formula & symmetry & theory & volume per atom [Å3/atom] \\
\hline
Zn5SSe3Te & Imm2 & r²SCAN+rVV10 & 23 \\